First-principles data

AgCuAsO4 (space group I-4) was studied in HISS (remark: doubtful: it relaxed to a cell whose proportions differ from the given one's by over 8%), where its me* equals 5.46 m_e.

Within PBEsol, SrGe2Br5Cl (space group Cm) (remark: doubtful) is found to have a me* of 0.66 m_e.

PbCdSnSe3 (space group P3m1) was studied in MVS, where its me* equals 0.25 m_e.

Within LDA, Cs3ClBr2 (space group P-3m1) is found to have a me* of 0.34 m_e.

Within HLE17, NaBeAs (space group P4/nmm) (remark: doubtful) is found to have a me* of 0.39 m_e.

Within MVS, FrCsAg2Te2 (space group P-3m1) is found to have a me* of 0.19 m_e.

Within PBEsol, CsRbAgCl7 (space group I-4m2) is found to have a me* of 0.38 m_e.

Sn4PN7 (space group R3) was studied in r2SCAN, where its me* equals 0.43 m_e.